First-principles data

[BEEF-vdW] NaMgAs (P4/nmm): formation energy from the elements = -0.63 eV/atom
[PBEsol] monoclinic CdZnHg2SeTe3 (Cm, no. 8): aggregate shear-wave velocity VS = 1.498 km/s, θD from the mean sound velocity = 159.2 K
[optB88-vdW] SbGa2B2P5 (R3m), at 1.5 GPa: DOS within ~0.2 eV of EF = 0.240 states/eV per atom
[PBEsol] Pd2Si (R-3m) (remark: without LO-TO splitting): ω_max(Γ) = 324 cm⁻¹